Q: What does r2SCAN molecular dynamics give for the recoil ejection of Cu from the surface of initially adsorbate-free Cu(111) slab with O added at an areal density of 6.1 nm⁻² (Cu given 7.139 eV along the outward surface normal, 9 Cu-Cu and 1 Cu-O bonds to the rest of the surface, Δz = 1.13 Å below the highest atom, 0.66 nm² cell, 0 K, single run)?
A: The Cu restoring force (t = 12.89 fs) is 1.74 eV/Å, the Cu restoring force (t = 23.27 fs) is 0.97 eV/Å, the Cu restoring force (t = 36.31 fs) is 1.33 eV/Å, the Cu restoring force (t = 47.91 fs) is 1.68 eV/Å, the Cu restoring force (t = 63.17 fs) is 1.64 eV/Å and the Cu restoring force (t = 80.34 fs) is 1.81 eV/Å.